DFT results

* amorphous SiO2 with 4.1×10¹⁴ OH/cm², reaction O-[C3H9Si]* + Mn(iPr-amd)2 → O-Mn(iPr-amd)* + [C3H9Si]iPr-amd (Mn(iPr-amd)2 = bis(N,N'-diisopropylacetamidinato)manganese) at a full inhibitor layer of (dimethylamino)trimethylsilane (bound by SiMe3(NMe2) + H* → SiC3H9* + C2H7N; 2.8 per nm²), slab cell with a surface area of 1.45 nm²: r2SCAN+rVV10 (remark: an unconfirmed saddle; one patch of a glass that a learned potential made; the slab has a lower form) reacting Si-N distance at the transition state 2.59 Å, reacting Mn-O distance at the transition state 2.32 Å, reacting Si-O distance at the transition state 1.81 Å, reacting Mn-N distance at the transition state (shorter of two) 2.11 Å, reacting Mn-N distance at the transition state (longer of two) 2.36 Å